Computed values

HSE06 on r2SCAN geometries predicts that Ru interstitial in a-ZrO$_{2}$ (charge 0, mean over cells) (remark: not checked against measurements; a learned potential made the glass; an electronic state is unsure) has an activation barrier for moving 10 Å from the ground-state site of 2.53 eV.
r2SCAN+rVV10 on r2SCAN geometries gives a single Li impurity atom in amorphous BN with sp² bonding (charge +1, mean over cells) (remark: not checked against measurements; the glass is a bond-switching model) an activation barrier for moving 10 Å from the ground-state site of 1.40 eV.
HSE06 on r2SCAN geometries predicts that an extra Al atom in densified amorphous SiO2 (charge +1, mean over cells) (remark: not checked against measurements; the glass is a bond-switching model) has an activation barrier for moving 10 Å from the ground-state site of 2.57 eV.
HSE06 on r2SCAN geometries predicts that an extra In atom in amorphous SiOₓ with x = 1.5 (charge +1, mean over cells) (remark: not checked against measurements; the glass is a bond-switching model) has an activation barrier for moving 10 Å from the ground-state site of 1.50 eV.
r2SCAN+rVV10 on r2SCAN geometries predicts that Li interstitial in a-ZrSiO$_{4}$ (charge +1, mean over cells) (remark: not checked against measurements; a learned potential made the glass) has an activation barrier for moving 10 Å from the ground-state site of 1.05 eV.
DFT (r2SCAN) gives an extra Mo atom in organosilicate glass (SiCOH) with one methyl group to each Si (charge +1, mean over cells) (remark: not checked against measurements; the glass is a bond-switching model; a saddle is unconfirmed) an activation barrier for moving 10 Å from the ground-state site of 1.42 eV.
PBEsol on r2SCAN geometries predicts that one excess Sc atom in hydrogenated a-SiCN at 39 at.% H (charge +1, mean over cells) (remark: not checked against measurements; the glass is a bond-switching model; an electronic state is unsure) has an activation barrier for moving 10 Å from the ground-state site of 3.75 eV.
PBEsol on r2SCAN geometries gives an interstitial molybdenum impurity in amorphous hydrogenated carbon (a-C:H, 36% H) (charge 0, mean over cells) (remark: not checked against measurements; the glass is a bond-switching model; a lower path may be missing; an electronic state is unsure) an activation barrier for moving 10 Å from the ground-state site of 4.13 eV.